DFT results

| formula | space group | functional | result |
|---|---|---|---|
| Al2AsN | P-4m2 | DFT-LDA | density of states within about 0.4 eV of the Fermi energy 0.197 states/eV per atom; mixing energy relative to AlAs and AlN in the F-43m structure 363.4 meV per atom |
| NbMo2B6 | R-3m | GGA-PBE | density of states within about 0.4 eV of the Fermi energy 0.390 states/eV per atom; shear modulus (VRH average) 166.5 GPa; Young's modulus (Voigt–Reuss–Hill average) 419.7 GPa; highest Gamma-point phonon wavenumber of the calculated cell 868.4 1/cm; mixing energy relative to NbB2 and MoB2 in the P6/mmm structure -10.18 meV per atom; Voigt-Reuss-Hill Poisson ratio ν_VRH 0.260 |
| Mg4Tl3Ag | Im-3m, #229 | DFT-LDA | density of states within about 0.4 eV of the Fermi energy 0.353 states/eV per atom |
| Ag | - | WC | density of states within about 0.4 eV of the Fermi energy 0.292 states/eV per atom |
| rocksalt TiC | Fm-3m, #225 | GGA-PBEsol | density of states within about 0.4 eV of the Fermi energy 0.163 states/eV per atom; ħω_p (directional average) 3.610 eV; orientation-averaged ρλ product 23.39 10⁻¹⁶ Ω m² |
| rocksalt NbC | - | rev-vdW-DF2 | density of states within about 0.4 eV of the Fermi energy 0.369 states/eV per atom |
| TiInN2 | P4/mmm, #123 | GGA-PBEsol | density of states within about 0.4 eV of the Fermi energy 0.425 states/eV per atom; shear modulus (VRH average) 108.0 GPa; Young's modulus (Voigt–Reuss–Hill average) 277.7 GPa; highest Gamma-point phonon wavenumber of the calculated cell 602.6 1/cm; Voigt-Reuss-Hill Poisson ratio ν_VRH 0.285; polycrystalline P-wave velocity 7.103 km s⁻¹ |
| Y3ZrB8 | P6/mmm, #191 | GGA-PBE | density of states within about 0.4 eV of the Fermi energy 0.266 states/eV per atom; mixing energy relative to YB2 and ZrB2 in the P6/mmm structure 16.27 meV per atom |
| LaRu3B2 | P6/mmm | GGA-PBEsol | density of states within about 0.4 eV of the Fermi energy 0.746 states/eV per atom; shear modulus (VRH average) 104.3 GPa; Young's modulus (Voigt–Reuss–Hill average) 271.8 GPa; second-order elastic constant C11 375.1 GPa; second-order elastic constant C12 175.3 GPa; second-order elastic constant C13 148.6 GPa |
| TaV | Pm-3m, #221 | DFT-LDA | density of states within about 0.4 eV of the Fermi energy 1.477 states/eV per atom; ΔE_mix vs. Im-3m V and Im-3m Ta 23.43 meV per atom |
| ScAu | R-3m, #166 | GGA-PBEsol | density of states within about 0.4 eV of the Fermi energy 0.837 states/eV per atom; shear modulus (VRH average) 41.97 GPa; Young's modulus (Voigt–Reuss–Hill average) 112.5 GPa; second-order elastic constant C11 182.3 GPa; second-order elastic constant C12 89.67 GPa; second-order elastic constant C13 79.68 GPa |
| Y2PS | P4/mmm | revTPSS | density of states within about 0.4 eV of the Fermi energy 0.299 states/eV per atom |
| V2MoB6 | R-3m, #166 | r2SCAN meta-GGA | density of states within about 0.4 eV of the Fermi energy 0.397 states/eV per atom |
| ZnOsO4 | P2/c, #13 | r2SCAN meta-GGA | density of states within about 0.4 eV of the Fermi energy 0.580 states/eV per atom |
| ordered ScSe0.75S0.25 | Pm-3m, #221 | optB88-vdW | density of states within about 0.4 eV of the Fermi energy 0.567 states/eV per atom |
| FeAg | P4/mmm, #123 | GGA-PBEsol | density of states within about 0.4 eV of the Fermi energy 0.909 states/eV per atom; spin polarisation near the Fermi level -66.92 %; maximum local spin moment 2.799 Bohr magnetons |